First-principles data

Calculations on cubic Laves phase Co2Y (Fd-3m, no. 227) with r2SCAN meta-GGA yield a lowest optical phonon at the zone centre (negative if imaginary) of 124.4 cm⁻¹.

With r2SCAN meta-GGA, we obtain for FeO6Sc3 (Cmc21, no. 36) (AFM stacking of FM (001) layers) a net magnetic moment of 0.00 μB/atom.

Calculations on K2VBr6 (Fm-3m) (spins alternating (111) planes) with GGA-PBEsol yield a density of 3.852 g/cm³ and a mean distance to the nearest neighbour of 2.714 Å.

With PET-OMAD-S (machine-learned potential), we obtain for η-Cu2In (P63/mmc) a formation energy of 0.08 eV/atom. Measurements on it find a formation enthalpy of -24 kJ/mol (η).

Calculations on O8Sr6Ta (Fm-3m, no. 225) ((001) in-plane biaxial strain of -1%) with MS-PBEl yield a volume of 18.0 Å³/atom.

Calculations on Cd2O8Ta3 (C2/m, no. 12) (constrained to the Mg2Ta3O8 lattice) with r2SCAN meta-GGA yield a mean distance to the nearest neighbour of 2.005 Å and a mean distance from the Cd site to its 6 nearest neighbours of 2.235 Å.

With OFR2, we obtain for Hf3SSe2Te3 (P3m1, no. 156) ((0001) in-plane biaxial strain of -1.6%) a density of states within about 0.2 eV of the Fermi level of 0.208 states/eV per atom.

With HSE06 hybrid DFT, we obtain for C4TiV2W (C2/m, no. 12) a theoretical band gap of 0.00 eV.

With r2SCAN meta-GGA, we obtain for ClNRe (P4/nmm, no. 129) a density of states within about 0.2 eV of the Fermi level of 0.246 states/eV per atom, a spin polarisation near the Fermi level of -77.51 % and a largest spin moment on one atom of 0.948 μB.

With GLLB-SC, we obtain for tetragonal perovskite KNbO3 ((110) in-plane biaxial strain of -1%) a theoretical smallest direct gap of 4.488 eV.

Calculations on Ge2InMgPd8Pt2 (I4/mmm, no. 139) ((001) in-plane biaxial strain of +1.2%) with r2SCAN meta-GGA yield a volume of 16.1 Å³/atom.

With SOGGA, we obtain for CoFeMn2Ni2 (P3m1, no. 156) ([11-20]–[1-100] shear strain: +4.5%) a net magnetic moment of 2.08 μB/atom.

With WC, we obtain for Ga2InPt2Sc (P-3m1, no. 164) (2.5 GPa) a density of states within about 0.2 eV of the Fermi level of 0.447 states/eV per atom.

Calculations on Pd7Tl (Fm-3m, no. 225) with HSE06 hybrid DFT yield a density of states within about 0.2 eV of the Fermi level of 1.012 states/eV per atom.

With r2SCAN+rVV10, we obtain for PbSnS2 (Amm2) (on the lattice of PbSnSe2) a mean distance to the nearest neighbour of 2.609 Å and a mean distance from the S site to its first shell of neighbours of 2.897 Å.

Calculations on AlAu5 (Pmmn, no. 59) with HSE06 hybrid DFT yield a theoretical band gap of 0.00 eV.